Crystal	Case	Theory	Remark	E<sub>mig</sub> (within the (1 0 0) plane) [eV]
HfO2	H migration by the interstitial mechanism, monoclinic, charge +1	CCSD(T) embedded in RPA+	this method missed its lab check	0.57